{"compound": "gaseous MoCl5(OMe2)", "method": "PBE0-D3(BJ)", "molecular dipole moment [D]": 4.84, "E(HOMO) [eV]": -7.35, "calculated HOMO/LUMO gap, ΔEH-L [eV]": 2.47, "zero-point correction [kJ mol⁻¹]": 234.7, "standard-state entropy at 298 K [J/(mol K)]": 513, "harmonic frequency of the mode with the highest IR intensity [1/cm]": 396}
{"compound": "gaseous W(OSiCl(OSiH3)2)Cl4", "method": "ωB97X-D3(BJ)", "μ [D]": 2.33}
{"compound": "an isolated pair of neutral Pd and Sn atoms", "system": "lowest electronic state found, positive if the Sn end is positive", "method": "scalar-relativistic r2SCAN", "dipole moment at a separation of 1.4 Å [D]": 1.02, "dipole moment at a separation of 1.5 Å [D]": 0.66, "dipole moment at a separation of 1.6 Å [D]": 0.78, "dipole moment at a separation of 1.8 Å [D]": 0.49, "dipole moment at a separation of 2 Å [D]": 0.48, "dipole moment at a separation of 2.2 Å [D]": 0.65}
{"compound": "gaseous Pb(OMe)2", "method": "PBE0-D3(BJ)", "molecular dipole moment [D]": 2.77, "E(HOMO) [eV]": -7.12, "calculated HOMO/LUMO gap, ΔEH-L [eV]": 5.06, "zero-point correction [kJ mol⁻¹]": 214.5, "standard-state entropy at 298 K [J/(mol K)]": 387, "harmonic frequency of the mode with the highest IR intensity [1/cm]": 1101}